First-principles data

When substitutional Os on the Si site (OsSi) in 4H-carborundum (at the h site of Si, total magnetic moment 0 μ_B for q = 0 and 1 μ_B for q = -1) is calculated with DFT (r2SCAN) (remark: such values missed their lab check), the relaxation energy (charge 0, from the geometry of charge -1) is 0.25 eV, the Huang Rhys factor (charge 0, from the geometry of charge -1) is 2.8, the effective phonon energy (charge 0, along the 0/-1 configuration coordinate) is 74 meV, the relaxation energy (charge -1, from the geometry of charge 0) is 0.23 eV, the Huang Rhys factor (charge -1, from the geometry of charge 0) is 2.7 and the effective phonon energy (charge -1, along the 0/-1 configuration coordinate) is 71 meV.
We ran DFT (r2SCAN) on polar orthorhombic (Pca21) ZrO₂ with Al on 12.5% of the cation sites and Ta on 12.5% of the cation sites (cell and ions relaxed to zero stress, single Zr₂₄Al₄Ta₄O₆₄ SQS cell, single-domain state, 1 along the long axis, 3 along P measured from the fluorite phase) (remark: not checked against measurements) and found that its elastic constant C11 is 186 GPa, its elastic constant C22 is 350 GPa, its elastic constant C33 is 340 GPa, its elastic constant C23 is 118 GPa, its elastic constant C13 is 37 GPa and its elastic constant C12 is 76 GPa.
We ran detailed balance with unit sticking on rev-vdW-DF2 on AlH(CH3)Cl adsorbed on Al/Ir-terminated IrAl(110) (remark: this method missed its lab check on binding energies; a bond is so stretched that an adsorbate may be little more than its pieces) and found that its log10 of the desorption rate constant in s⁻¹ (200 °C) is -14.3, its log10 of the desorption rate constant in s⁻¹ (300 °C) is -8.8 and its log10 of the desorption rate constant in s⁻¹ (400 °C) is -5.0.
When C substituting for O in a stack of monoclinic HfO₂(010) sandwiched between W(110) electrodes with 5.6 extra O atoms/nm² (distance to the outermost electrode plane 1.5 Å, interface 1, neighbours: 2 Hf, 2 W, sheet density 9.4×10¹³ cm⁻²) is calculated with LAK (remark: one site in one model), the number of Bader electrons that the electrode gains from the defect is -0.50 and the Bader charge of the C atom is -1.75 e.
We ran ωB97M-V//PBE0-D3(BJ) on the gas-phase reaction CI4 → CI3 + I and found that its bond dissociation enthalpy at 298 K is 146.5 kJ/mol, its Gibbs energy of reaction at 298 K and 1 bar is 101 kJ/mol, its Gibbs energy of reaction at 500 K and 1 bar is 69 kJ/mol and its Gibbs energy of reaction at 700 K and 1 bar is 37 kJ/mol.
When the reaction NH₂* + O* → NH* + OH* on the Al/Co-terminated CoAl(110) surface is calculated with rev-vdW-DF2 (remark: not checked against measurements), the reaction energy (each species adsorbed separately) is 0.02 eV.
We ran r²SCAN + one-dimensional multiphonon theory with HSE06 coupling on substitutional Cd on the Si site (CdSi) in zincblende Si₀.₅Ge₀.₅ (ordered-alloy cell, N↑ − N↓ equivalent to 2 μB with defect charge 0 and 1 μB with defect charge -1) (remark: the spin is unsure; less sure for a partly filled level; the carrier changes its orbital on the way; from an extrapolated curve; other routes probably dominate; such values missed their lab check badly, and real capture can be far faster) and found that its direct multiphonon capture cross-section at 300 K (hole capture at charge -1) is 6.2e-16 cm².
When a surface Mo atom (bonded to H and 10 Mo, and to F of the adsorbate; level with the adsorbate-free surface's top heavy atom) beside reacted HF (split into F (on Mo) and H (on Mo)) on pristine molybdenum (110) substrate (adsorbed at a surface density of 0.89 × 10¹⁴ per cm²) is calculated with r²SCAN ΔSCF on r²SCAN+rVV10 geometries (remark: its lab check passed, but had no case like this; other products may be lower), the core-level Mo 3d5/2 binding energy (from the Fermi level, calibrated to one measured line) is 227.93 eV, the core-level Mo 3d5/2 binding-energy shift (relative to the substrate's own line) is 0.04 eV, the initial-state part of the Mo 3d5/2 shift (relative to the substrate's own line) is 0.19 eV and the final-state (screening) part of the Mo 3d5/2 shift (relative to the substrate's own line) is -0.15 eV.
We ran HSE06-D3(BJ)//r²SCAN+rVV10 on the reaction H* + H* → H2(g) (recombinative desorption) at two neighbouring rebonded atoms at a step's foot (Si-H and Si-H) on otherwise clean Si(001)-2×1 with rebonded SB steps (4.73 nm² cell) (remark: not checked against measurements; a structure isn't fully relaxed; its electronic state is in doubt; other bonds change too; the steps were kept buckled, though a level form with spins is lower in some methods) and found that its reaction energy (to the separated products) is 2.28 eV.
We ran r²SCAN-D4//ωB97X-D3(BJ) on gaseous CoH(chd)⁻ (quartet, anion of: (1,3-cyclohexadiene)hydridocobalt) (remark: the doublet is spin-contaminated, so the true gap may differ much; a ground state's spin is unsure) and found that its electronic energy of the doublet relative to the quartet is -0.15 eV.
When the gas-phase EI fragmentation pathway AlH₂(PH₃) + e⁻ → [AlH₂]⁺ + PH₃ + 2e⁻ is calculated with PBE0-D3(BJ)//ωB97X-D3(BJ) (remark: not checked against measurements), the thermochemical threshold energy at 0 K is 7.90 eV.
We ran RPBE on atomic Cl adsorbed on Ru(0001), with a quarter layer of O in hcp hollows (2×2) (adsorbate surface density 0.99 × 10¹⁸ m⁻²) and found that its shortest bond from adsorbate Cl to surface Ru is 2.52 Å.
We ran DFT (r2SCAN) on an O atom (bonded to 2 In and 1 Ga; 3.44 Å from the defect) at an O vacancy holding one H (charge -1; as H on metal; the missing O was bonded to 3 In; nearest metals In at 2.1 Å, In at 2.1 Å, In at 2.2 Å, Ga at 3.3 Å and In at 3.3 Å) in amorphous InGaZnO_x (In/Ga/Zn molar ratio 2/1/2) (remark: such values missed their lab check; a learned potential made the glass; metals trap two of the electrons, and in HSE06 such forms are almost never as stable as charge +1) and found that its quadrupole coupling C_Q of ¹⁷O is 4.41 MHz and its field-gradient asymmetry η is 0.48.
We ran transition-state theory on rev-vdW-DF2//r²SCAN+rVV10 on the reaction Ru(dmbd)(CO)3 → Ru(dmbd)(CO)2* + CO* (Ru(dmbd)(CO)3 = tricarbonyl(2,3-dimethylbutadiene)ruthenium) at a full inhibitor layer of butanethiol (bound by BuSH → C4H9S* + ½ H2; 5.6 per nm²), less one molecule per cell, on pristine (100) surface of TiN (surface cell area 1.78 nm², p = 10 Pa) (remark: not checked against measurements; a spectator ligand has slipped on or left its metal; from a constrained structure, not a true saddle; its electronic state is in doubt; other bonds change too; the inhibitors move aside, over an unknown barrier; the reference layer relaxed to a lower form; with estimated vibrations) and found that its log10 of the rate constant of the reaction from the adsorbed state in s⁻¹ (250 °C) is -16.3.
When monoclinic (P21/c) HfO2 (clamped to the polar phase's (101) plane at 0% biaxial strain, in its own lowest orientation) is calculated with DFT (r2SCAN) (remark: not checked against measurements; the monoclinic phase is strongly distorted), the shortest edge of the pseudocubic cell is 5.030 Å, the middle edge of the pseudocubic cell is 5.150 Å and the longest edge of the pseudocubic cell is 5.533 Å.
When the reaction N-H* + MoCl5 → N-MoCl4* + HCl at a full inhibitor layer of hexafluoroacetylacetone (enol) (bound by Hhfac + NH2* → C5HO2F6* + NH3; 1.7 per nm²) on amorphous Si3N4 with 4.3 NH2 and 4.3 NH per nm² (1.16 nm² cell, gas at 10 Pa) is calculated with transition-state theory on optB88-vdW//r²SCAN+rVV10 (remark: not checked against measurements; its edge-sharing tetrahedra may be unusually reactive; one patch of a glass that a learned potential made; the slab has a lower form; with estimated vibrations), the Arrhenius activation energy of the reaction from the adsorbed state (400 °C) is 1.28 eV, the log10 of the rate constant of the reaction from the adsorbed state in s⁻¹ (400 °C) is 1.9, the log10 of the reverse rate constant in s⁻¹ (400 °C) is 11.0 and the log10 of the reaction probability per collision (400 °C) is -9.7.
When intact adsorbed CH2 on CoSi₂(111) (bare, Si-Co-Si termination) (adsorbed at a surface density of 0.91 × 10¹⁴ per cm²) is calculated with r²SCAN on r²SCAN+rVV10 geometries, the work function with the adsorbate is 5.10 eV.
When the electron-induced heterolysis SeCl(SH) → SeCl⁺ + SH⁻ in the gas phase is calculated with PBE0-D3(BJ)//ωB97X-D3(BJ) (remark: not checked against measurements), the thermochemical threshold energy at 0 K is 9.53 eV.
When Pd on Sc's site at the superlattice intrinsic stacking fault on (111) in Al3Sc (space group Pm-3m) (with a shift of 1/3[-1-12]) is calculated with DFT (r2SCAN) (remark: not checked against measurements; the reference site may not be converged; a lower structure may be missing), the segregation energy (on the site nearest the fault plane, negative if bound) is -0.385 eV and the change in the fault energy per 1% of sites (estimated for a dilute random solution) is -7.9 mJ/m².
We ran HSE06 on r²SCAN geometries on an O atom (bonded to 2 Ga and 2 Zn; 2.80 Å from the defect) at interstitial H (charge +1; as a hydroxyl; nearest metals Zn at 2.3 Å, In at 2.3 Å, Zn at 2.4 Å, Ga at 2.7 Å and Zn at 3.0 Å) in amorphous InGaZnO_x (In/Ga/Zn molar ratio 2/1/3) (remark: such values missed their lab check; a learned potential made the glass) and found that its quadrupole coupling C_Q of ¹⁷O is 2.41 MHz.
When the transition state of the gas-phase ligand exchange SiHCl3 + SiH(CH3)3 → SiH2Cl2 + SiCl(CH3)3 (singlet path) is calculated with ωB97X-D3(BJ), the magnitude of the imaginary frequency is 218 cm-1, the Si-Si distance (additional bond between the two reactants) is 2.94 Å, the Si-Si Mayer bond order (additional bond between the two reactants) is 0.17 and the total Hirshfeld charge on the first reactant's atoms is -0.21 e.
When the reaction Hthd → thd* + H* (by O-H scission; Hthd = 2,2,6,6-tetramethyl-3,5-heptanedione (enol)) on clean (110) surface of tungsten (in-plane cell area 1.48 nm²) is calculated with RPBE//r²SCAN+rVV10 (remark: r2SCAN+rVV10 missed its lab check on barriers), the activation barrier (from the adsorbed state) is 0.96 eV and the transition-state energy (relative to the separated reactants) is 1.10 eV.
When an O atom (bonded to 2 In, 1 Ga and 1 Zn; to 2 In and 1 Ga without the defect; 2.79 Å from the defect) at an O vacancy holding one H (charge -1; as H on metal; the missing O was bonded to 1 In, 1 Ga and 1 Zn; nearest metals Zn at 1.6 Å, In at 2.0 Å, Ga at 2.5 Å, Zn at 3.1 Å and Zn at 3.5 Å) in InGaZnO₄ quenched into the amorphous state at 270 K ps⁻¹ is calculated with DFT (r2SCAN) (remark: not checked against measurements; a learned potential made the glass; it may ionize in a larger cell; metals trap two of the electrons, and in HSE06 such forms are almost never as stable as charge +1; includes a lasting rearrangement of the glass; without the cell's charged background, about 0.2 eV higher per unit of positive charge; with the core hole its sign may differ), the initial-state O 1s binding-energy shift (relative to its element's mean in the defect-free film) is -0.10 eV and the initial-state O 1s binding-energy shift (relative to the same atom without the defect) is 0.23 eV.
We ran r²SCAN-D4//ωB97X-D3(BJ) on the gas-phase dissociative ionization e⁻ + TiCl2(OH) → TiCl2 + OH⁺ + 2 e⁻ (remark: not checked against measurements) and found that its thermochemical threshold energy at 0 K is 18.03 eV.
We ran PBEsol ΔSCF on HSE06 geometries on an Al atom (bonded to 4 O at 1.77 to 1.91 Å and 1 N at 1.99 Å; bonded to the added N; 5.1 Å into the amorphous Al2O3 from the interface) at an O vacancy with added N (charge -1; 5.3 Å into the amorphous Al2O3 from the interface) in a stack of amorphous Al2O3 on amorphous In3GaZn2O8 (remark: atoms' shifts narrowly missed their lab check; one small model of the interface; the frozen core made Al's shifts 12% off in test molecules) and found that its core-level Al 2p binding-energy shift (relative to the same atom without the defect) is -0.88 eV, its initial-state part of the Al 2p shift (relative to the same atom without the defect) is -0.77 eV and its final-state (screening) part of the Al 2p shift (relative to the same atom without the defect) is -0.11 eV.
When a free-standing (001) film of 6 cation layers cut from θ (C2/m) Al2O3 (indexed on a 11.8 × 2.9 × 5.6 Å cell, 2×1 cell, with 2 × (O replaced by NH) on each face per 34 Å² cell) is calculated with r²SCAN+rVV10 (remark: not checked against measurements), the mean bond length of N bound to 4 cations (at the surface) is 1.92 Å, the mean Bader charge of N bound to 4 cations (at the surface) is -2.38 e, the mean bond length of NH2 bound to 2 cations (at the surface) is 1.95 Å, the mean Bader charge of NH2 bound to 2 cations (at the surface) is -0.79 e, the mean bond length of O bound to 2 cations (at the surface) is 1.74 Å and the mean Bader charge of O bound to 2 cations (at the surface) is -1.64 e.
When the gas-phase reaction CH2CCHC(CH2)OH → CH2CCCCH2 + H2O is calculated with RPBE//PBE0-D3(BJ) (remark: not checked against measurements), the reaction enthalpy at 298 K is 92.0 kJ/mol.
We ran r²SCAN+rVV10 on substitutional Re on the Ge site (ReGe) in alpha-germanium monotelluride (space group R3m) (remark: the spin is unsure) and found that its local moment on the Re atom (charge 0, in its PAW sphere) is 0.83 μB.
We ran RPBE//r²SCAN+rVV10 on the etch step *AlF + *N + HF(g) + HF(g) → *AlF-F + *N-H + HF(g) (HF splitting its H-F bond over AlF and N, with a second HF as the proton's relay) on (10-10) face of AlN with one F adsorbed on each topmost Al site and one H on each topmost N site (A_cell = 0.93 nm²) (remark: not checked against measurements; a higher saddle may lie on the way; the saddle covers only a later part of the step) and found that its activation barrier (from the adsorbed state) is 1.95 eV and its transition-state energy (relative to the separated reactants) is 1.63 eV.
When the reaction NiCp(NO)(g) + 1/2 Si2Cl6(g) + 9/2 H2(g) → NiSi(s) + CpH(g) + 3 HCl(g) + NH3(g) + H2O(g) is calculated with r²SCAN+rVV10//rev-vdW-DF2 (remark: this method missed its lab check, putting depositions too far uphill), the electronic reaction energy is -2.32 eV, the reaction free energy with each gas at 1 bar (200 °C) is -2.16 eV, the reaction free energy with each gas at 1 bar (300 °C) is -2.23 eV and the reaction free energy with each gas at 1 bar (400 °C) is -2.29 eV.
When the CCl₂CCl + H⁺ + 2e⁻ channel in the electron ionization of gas-phase C₂HCl₃ (parent molecule: trichloroethylene) is calculated with B2GP-PLYP-D3(BJ)//ωB97X-D3(BJ) (remark: this method's mean absolute error is over its lab check's limit), the thermochemical threshold energy at 0 K is 18.24 eV.
We ran DFT (r2SCAN) on substitutional Ni on the Ga site (NiGa) in beta-gallia (space group C2/m) (octahedral Ga site, charge -1, 2 unpaired electrons) and found that its distance from Ni to O (the nearest O) is 2.00 Å, its stretching force constant between Ni and O (the nearest O) is 5.0 eV/Å², its distance from Ni to O (the 2nd to 3rd nearest O) is 2.04 Å, its stretching force constant between Ni and O (the 2nd to 3rd nearest O) is 4.0 eV/Å², its distance from Ni to O (the 4th nearest O) is 2.06 Å and its stretching force constant between Ni and O (the 4th nearest O) is 3.3 eV/Å².